formula, space group, theory, excess enthalpy over a mechanical mixture of P1 K₂Ag₂TiS₄ and P1 K₂Li₂TiS₄ [meV atom⁻¹]
AgK₂LiS₄Ti, P1, DFT (PBEsol), 2.423